Mg4As2Te in #227 (carriers: holes) was studied in HSE06 with spin-orbit coupling where it matters, averaged at 300 K, over all directions, where its average effective mass of holes with the HSE06 hybrid functional equals 0.81 m0.
Within r2SCAN meta-GGA, ZrSiSe (zirconium silicon selenide) in #129 is found to have an average surface energy γ_avg of the Wulff particle of 0.39 J/m², a largest {hkl} Wulff area fraction of 81 %, a particle flatness (Wulff model) of 8.46, an elongation of the crystal's equilibrium form of 1 and a Wulff crystal sphericity of 0.49.